First-principles data

With r²SCAN+rVV10 and r²SCAN, we obtain for monoclinic FeC6N6H4 [No. 14] an average LO phonon energy of 79 meV.
Calculations on tetragonal AgF10PXe2 [No. 140] with r²SCAN+rVV10 yield a cV(298 K) of 0.477 J g⁻¹ K⁻¹.
Calculations on hole-type charge carriers in triclinic O12Pb4TiZr3 [No. 1] with HSE06+SOC yield a Seebeck coefficient S at T = 300 K and doping concentration 1e+18 cm⁻³ of 541 μV/K, a Seebeck coefficient S at T = 300 K and doping concentration 1e+19 cm⁻³ of 348 μV/K, a Seebeck coefficient S at T = 300 K and doping concentration 1e+20 cm⁻³ of 179 μV/K and a Seebeck coefficient S at T = 300 K and doping concentration 1e+21 cm⁻³ of 52 μV/K.
With r²SCAN and r²SCAN+rVV10, we obtain for tetragonal CdSe2Zn [No. 122] a maximum Pockels coefficient r_max of 3.61 pm/V, a (n³r)_max of 59.7 pm/V and a maximum electro-optic figure of merit n³r/ε (ε along the field) of 6.14 pm/V.